Calculated properties

Calculations on rutile (TiO2) (uniaxial [001] strain of -1.2%) with DFT-PBE yield a mean transverse strain of 0.411 %.
With DFT-PBEsol, we obtain for In4Cu7Pd in P-3m1 (uniaxial [11-20] strain of +1%) a mean transverse strain of -0.414 %.
Calculations on Hg5SSe4 in R3m (-1% uniaxial strain along [0001]) with DFT-PBEsol yield a mean transverse strain of 0.319 %.
With DFT-PBE, we obtain for WNb2CN2 in P3m1 (uniaxial [0001] strain of +0.8%) a mean transverse strain of -0.142 %.
Calculations on PdCo in P3m1 (uniaxial [0001] strain of +2.4%) with DFT-PBE yield a mean transverse strain of -0.609 %.
With DFT-PBEsol, we obtain for NiAs-type MoN in P6_3/mmc (uniaxial [1-100] strain of -0.75%) a mean transverse strain of 0.184 %.
Calculations on AlGa3O6 in R3 (uniaxial [1-100] strain of +2.4%) with DFT-PBEsol yield a mean transverse strain of -0.692 %.
With DFT-r2SCAN, we obtain for Ge5SiN8 in R-3m (uniaxial [1-100] strain of -1.2%) a mean transverse strain of 0.229 %.
Calculations on PbSiS3 in R3c (uniaxial [0001] strain of +1%) with DFT-PBEsol yield a mean transverse strain of -0.221 %.
With DFT (LDA), we obtain for NbTaLi2O6 in R-3 (uniaxial [0001] strain of +1.6%) a mean transverse strain of -0.507 %.
Calculations on Mg4Se3Te in P3m1 (uniaxial [1-100] strain of +1.6%) with DFT-PBEsol yield a mean transverse strain of -0.583 %.
With DFT-PBEsol, we obtain for TiCo6SiGe5 in P6mm (uniaxial [0001] strain of +1.5%) a mean transverse strain of -0.417 %.
With DFT-r2SCAN, we obtain for In8P7As in R3 (uniaxial [0001] strain of -2.4%) a mean transverse strain of 0.643 %.
With DFT-PBEsol, we obtain for Cd6S3SeTe2 in P3m1 (uniaxial [11-20] strain of -1.5%) a mean transverse strain of 0.541 %.
With DFT-PBEsol, we obtain for Zr4Hf2CB5 in P3m1 (uniaxial [0001] strain of -2%) a mean transverse strain of 0.687 %.
Calculations on Ga2Mn6CN in P4/mmm (uniaxial [001] strain of -2.25%) with DFT-PBE yield a mean transverse strain of 0.460 %.